DFT results

With TM, we obtain for Cd5SSeTe3 in R3m (R3m order with 7% unlike pairs) (remark: doubtful: it includes the strain energy of another functional's geometry) an energy relative to the R3m ordering with 14% unlike pairs of -0.038 meV/atom.